With r2SCAN+rVV10, we obtain for ZrHf$_{2}$S$_{5}$Se (P3m1, trigonal) a formation energy from the elements of -1.82 eV/atom. Calculations on SnNiTh$_{2}$N$_{2}$As$_{2}$ (P$\bar{4}$m2, tetragonal) with r²SCAN yield a formation energy from the elements of -1.13 eV/atom. Calculations on Zn$_{2}$Ir$_{2}$La (I4/mmm, tetragonal) with SOGGA yield a formation energy from the elements of -0.28 eV/atom. Calculations on Cs2ScAlF4Cl4 (I4/mmm) with DFT-LDA (remark: doubtful: it includes the strain energy of another functional's geometry) yield a formation energy from the elements of -3.08 eV/atom.